Compound & Space group & Case & Theory & Remark & ΔE_f [eV] \\
\hline
rhombohedral Si2CGe & No. 160 & neutral interstitial germanium, 28-atom cell, from the pure elements & AM05 & doubtful: it includes the strain energy of another functional's geometry & 0.30 \\
CdHgS2 & R3m & neutral S vacancy (next to 1 Cd and 3 Hg), 28-atom cell, from the pure elements & r2SCAN+rVV10 & - & 1.82 \\
tetragonal K2BrCl & No. 123 & neutral vacancy on the potassium sublattice (next to 2 Br and 4 Cl), 32-atom cell, from the pure elements & WC & - & 5.51 \\
cubic NiTe2 (nickel ditelluride) & No. 205 & neutral antisite nickel on the tellurium sublattice, 24-atom cell, Te-rich & SevenNet-l3i5 (machine-learned potential) & - & 2.06 \\
Ga5AlAs6 & R3 & neutral Al-on-As antisite (site 4 of 4), 24-atom cell, from the pure elements & PBE+D3(BJ) & doubtful: it includes the strain energy of another functional's geometry & 2.68 \\
α-tantalum hemicarbide & No. 164 & neutral vacancy on the carbon sublattice, 27-atom cell, Ta-rich & GGA-PBEsol & - & 1.14 \\
tetragonal Mg4SiGe & No. 123 & neutral antisite germanium on the silicon sublattice, 24-atom cell, from the pure elements & LAK & doubtful: it includes the strain energy of another functional's geometry & -0.24 \\
orthorhombic BN (boron nitride) & No. 42 & neutral oxygen interstitial, 24-atom cell, B-rich & GGA-PBE & doubtful: it includes the strain energy of another functional's geometry & 1.87 \\
trigonal MgZn2O3 & No. 156 & neutral vacancy on the oxygen sublattice (site 5 of 6), 36-atom cell, from the pure elements & GGA-PBEsol & doubtful: it includes the strain energy of another functional's geometry & 5.48 \\
CuP2 & P21/c & neutral P vacancy (4-fold site), 24-atom cell, P-rich & GGA-PBEsol & - & 2.44 \\
rhombohedral B2NP & No. 160 & neutral vacancy on the phosphorus sublattice, 28-atom cell, from the pure elements & WC & doubtful: it includes the strain energy of another functional's geometry & 2.28 \\
hexagonal MoWS4 & No. 187 & neutral oxygen interstitial, 24-atom cell, from the pure elements & GGA-PBE & doubtful: it includes the strain energy of another functional's geometry & 2.05 \\
trigonal In2GaN3 & No. 156 & neutral vacancy on the nitrogen sublattice (site 2 of 6), 36-atom cell, from the pure elements & SevenNet-0 (machine-learned potential) & - & 1.00 \\
orthorhombic Hf3ZrO8 & No. 38 & neutral interstitial zirconium, 24-atom cell, from the pure elements & SevenNet-l3i5 (machine-learned potential) & - & 4.59 \\
tetragonal AuIn2 & No. 129 & neutral oxygen interstitial, 24-atom cell, In-rich & LDA & doubtful: it includes the strain energy of another functional's geometry & -2.40 \\
orthorhombic Al2SeS & No. 31 & neutral antisite selenium on the sulfur sublattice, 32-atom cell, from the pure elements & LDA & doubtful: it includes the strain energy of another functional's geometry & 0.52 \\
rhombohedral In3AlO6 & No. 146 & neutral interstitial oxygen, 40-atom cell, from the pure elements & LDA & doubtful: it includes the strain energy of another functional's geometry & 1.13 \\
hexagonal Ta4ZnSiC2 & No. 187 & neutral nitrogen interstitial, 32-atom cell, from the pure elements & vdW-DF2 & doubtful: it includes the strain energy of another functional's geometry & -0.39 \\
trigonal SnSi3C4 & No. 156 & neutral antisite tin on the silicon sublattice (site 1 of 3), 32-atom cell, from the pure elements & LDA & doubtful: it includes the strain energy of another functional's geometry & 2.19 \\
spinel trinickel tetrasulfide & - & neutral vacancy on the sulfur sublattice, 28-atom cell, S-rich & SCAN & doubtful: it includes the strain energy of another functional's geometry & 1.54 \\
rhombohedral WTiC2 & No. 166 & neutral vacancy on the tungsten sublattice, 28-atom cell, from the pure elements & WC & doubtful: it includes the strain energy of another functional's geometry & 3.60 \\
Sc3AlN4 & Pm-3m & neutral N vacancy (next to 6 Sc), 32-atom cell, from the pure elements & GGA-PBEsol & - & 3.98 \\
monoclinic HfTi2TaSi8 & No. 6 & neutral vacancy on the silicon sublattice (site 4 of 8), 24-atom cell, from the pure elements & GGA-PBE & - & 0.88 \\
trigonal PbSi5C6 & No. 156 & neutral vacancy on the carbon sublattice (site 1 of 6), 36-atom cell, from the pure elements & PET-OMat-S (machine-learned potential) & - & -2.68 \\